HSEsol gives InCd₅Cu₁₂BiGe₅Te₂₄ (space group C2, no. 5) an E_form of -0.25 eV/atom.
r2SCAN meta-GGA predicts that Rh₂MnTh (space group Fm3̄m, no. 225) has an E_form of -0.60 eV/atom.
r2SCAN meta-GGA predicts that ScSb₅O₁₄ (space group P1̄, no. 2) has an E_form of -1.76 eV/atom.
r2SCAN meta-GGA gives ordered RhIn₀.₈Al₀.₂ (space group P2/m, no. 10) an E_form of -0.62 eV/atom.
In experiments on CuFe2O4 (phase not stated), the formation enthalpy is -230.69 kcal/mol, or -1.4291 eV/atom (single crystal, 298 K). r2SCAN meta-GGA predicts that copper(II) ferrite (CuFe₂O₄) (space group P4₁22, no. 91) has an E_form of -1.39 eV/atom.
r2SCAN meta-GGA predicts that Ir₂CoTa (space group P4/mmm, no. 123) has an E_form of -0.54 eV/atom.
HSE06 hybrid DFT gives Be2SiCN4 (space group I-4) an E_form of -0.80 eV/atom.
r2SCAN meta-GGA predicts that GdZr2N3 (space group P-3m1) has an E_form of -1.90 eV/atom.
r2SCAN meta-GGA gives LaRbCs₂F₆ (space group P2₁/c, no. 14) an E_form of -3.52 eV/atom.
r2SCAN meta-GGA gives Ti₅N₂ (space group C2/c, no. 15) an E_form of -1.22 eV/atom.
r2SCANh predicts that In₅Bi₃O₁₂ (space group I4₁cd, no. 110) (NSP calculation) has an E_form of -1.52 eV/atom.
r2SCAN meta-GGA predicts that CoOs2Au3Al4 (space group P4/nmm) has an E_form of -0.40 eV/atom.
HSE06+D3 gives CaCdInOHS₃ (space group R3m, no. 160) an E_form of -1.36 eV/atom.
r2SCAN+U predicts that V₃Ca₂Sr₃O₁₃ (space group P2₁/m, no. 11) has an E_form of -2.97 eV/atom.
r2SCAN+rVV10 gives In₂Se₂S (space group I4₁/amd, no. 141) an E_form of -0.68 eV/atom.
r2SCAN meta-GGA predicts that Sn₅Ga₃Cu₃Ir₈Ta₈ (space group R3m, no. 160) has an E_form of -0.48 eV/atom.
r2SCAN meta-GGA predicts that Be₂Zn₂₃S₂₄ (space group P1, no. 1) has an E_form of -0.94 eV/atom.
r2SCANh predicts that SnZn₇Cu₁₆Si₈Te₁₆S₁₆ (space group P2, no. 3) has an E_form of -0.43 eV/atom.
r2SCAN meta-GGA gives AuPO₃ (space group P2₁/c, no. 14) an E_form of -1.50 eV/atom.
r2SCAN meta-GGA gives Cd₂BaO₃ (space group Immm, no. 71) an E_form of -1.77 eV/atom.
r2SCAN+rVV10 predicts that ordered In₀.₂₅Ga₀.₇₅Sb₀.₇₅As₀.₂₅ (space group R3m, no. 160) has an E_form of -0.25 eV/atom.
r2SCAN meta-GGA gives OsNi₂₄Si₇ (space group Pm3̄m, no. 221) an E_form of -0.34 eV/atom.
r2SCAN meta-GGA gives ZnAgSc₂ (space group P4/mmm, no. 123) an E_form of -0.34 eV/atom.
r2SCAN+rVV10 predicts that MgSc₄As₄Te (space group P4/nmm, no. 129) has an E_form of -1.45 eV/atom.
DFT (PBEsol) gives YHf2ZrN4 (space group R-3m) an E_form of -1.92 eV/atom.
As measured, Nd2O3 (P-3m1) has a formation enthalpy of -432.1 kcal/mol, or -3.748 eV/atom (hexagonal, 298 K). r2SCAN meta-GGA predicts that A-neodymium(III) oxide has an E_form of -3.61 eV/atom.
r2SCAN meta-GGA predicts that Re₂BiO₆ (space group C2/c, no. 15) has an E_form of -1.61 eV/atom.
r2SCAN meta-GGA gives Ga₄Pd₆La (space group P6̄m2, no. 187) an E_form of -0.79 eV/atom.
r2SCAN meta-GGA predicts that U4Ru7Ge6 (space group Im-3m) has an E_form of -0.58 eV/atom.
HSE06+D3 predicts that Al₂LuTe₂S₂ (space group R3̄m, no. 166) has an E_form of -1.16 eV/atom.
r2SCAN meta-GGA predicts that Tc₂RhO₆ (space group P3̄1m, no. 162) has an E_form of -1.41 eV/atom.
r2SCAN meta-GGA predicts that Sr8Ru15P16 (space group P-4m2) has an E_form of -1.02 eV/atom.